[r2SCAN meta-GGA] Ag2SeO3 (space group P21/c): NN Se–O separation = 1.71 Å, NN Ag–O separation = 2.31 Å
[r2SCAN meta-GGA] La2Au2SnSi (space group P3m1, No. 156): bulk modulus B0 = 80 GPa